Simulation summary

HSE06+D3 predicts that Mg$_2$AsCl [I-42d] has a formation energy of -1.01 eV/atom.
r2SCAN meta-GGA predicts that Yb2HfTa2C5 [P2/m] has a formation energy of -0.64 eV/atom.
r2SCAN+rVV10 predicts that CdGe$_3$Se$_4$ [R3m] has a formation energy of 0.06 eV/atom.
r2SCAN meta-GGA predicts that MgZnO2 [P4/mmm] has a formation energy of -2.27 eV/atom.
r2SCAN+rVV10 predicts that K2HgTe [Fm-3m] has a formation energy of -0.91 eV/atom.
DFT (PBEsol) gives ThTaC2 [Pnma] a formation energy of -0.52 eV/atom.
r2SCAN+rVV10 predicts that magnesium dibromide [P-3m1] has a formation energy of -1.71 eV/atom. As measured, it has a formation enthalpy of -123.7 kcal/mol (CdI2 type, 298 K).
r2SCAN meta-GGA predicts that TiRh$_3$Al$_2$ [Cmme] has a formation energy of -1.09 eV/atom.
HSE06 hybrid DFT predicts that Ca$_2$PI [R-3m] has a formation energy of -1.55 eV/atom.
r2SCAN+rVV10 predicts that MgCdAsCl [I2$_1$2$_1$2$_1$] has a formation energy of -0.89 eV/atom.
r2SCAN meta-GGA gives hexagonal BiPO4 [P3121] a formation energy of -2.08 eV/atom. As measured, BiPO4 (monoclinic, P21/c) has a formation enthalpy of -1173 kJ/mol.
r2SCAN meta-GGA gives Ca$_3$CuGa$_2$P$_3$S [R3m] a formation energy of -1.19 eV/atom.
r2SCAN+rVV10 predicts that RbGa$_2$Ge [I4/mmm] has a formation energy of -0.09 eV/atom.
r2SCAN meta-GGA predicts that CoGeO$_4$ [P-42$_1$m] has a formation energy of -1.43 eV/atom.
HSEsol predicts that BeB$_{12}$H$_{12}$ [C2/c] has a formation energy of -0.21 eV/atom.
r2SCAN meta-GGA gives Ir$_9$Zn$_5$GaSi$_3$ [Amm2] a formation energy of -0.45 eV/atom.
r2SCAN+rVV10 predicts that CsPt$_3$In$_4$Ga [P6/mmm] has a formation energy of -0.42 eV/atom.
r2SCAN meta-GGA predicts that B2 MnNi has a formation energy of -0.29 eV/atom.
r2SCAN+rVV10 gives KNaHfGeO$_5$ [P2$_1$] a formation energy of -2.60 eV/atom.
HSE06 hybrid DFT predicts that Zn$_6$GaHfSnO$_4$N$_5$ [Cc] has a formation energy of -0.93 eV/atom.
r2SCAN+rVV10 gives scandium(III) chromate [Fmm2] a formation energy of -2.39 eV/atom.
r2SCAN meta-GGA gives NH$_4$Cu$_2$Mg$_2$Cl$_7$ [Pc] a formation energy of -1.17 eV/atom.
r2SCAN meta-GGA gives Na$_3$Pd$_4$Ge$_4$ [I-43m] a formation energy of -0.41 eV/atom.
r2SCAN meta-GGA gives Er$_3$Zn$_4$Si$_4$ [Immm] a formation energy of -0.58 eV/atom.
r2SCAN+rVV10 gives MgSi$_4$C$_3$N$_2$ [I-4m2] a formation energy of -0.69 eV/atom.
r2SCAN+U gives sodium cuprate(III) [Cmcm] a formation energy of -1.13 eV/atom.
r2SCAN meta-GGA predicts that Ba4Ta2Se9 [C2/c] has a formation energy of -1.69 eV/atom.
r2SCAN+rVV10 gives Cs$_2$CuAl$_4$Si$_2$ [I4/mmm] a formation energy of -0.15 eV/atom.
r2SCAN meta-GGA gives Sr$_2$CoNbO$_6$ [Fm-3m] a formation energy of -2.77 eV/atom.
r2SCAN+rVV10 gives Ge$_2$Se$_3$S [P4$_2$/nmc] a formation energy of -0.28 eV/atom.
r2SCAN meta-GGA predicts that K$_6$HgPt(HSO$_3$)$_2$(SO$_3$)$_2$Cl$_4$ [P1] has a formation energy of -1.57 eV/atom.
r2SCAN meta-GGA gives Ba$_{12}$Zr$_9$Mo$_2$O$_{36}$ [P-3m1] a formation energy of -3.39 eV/atom.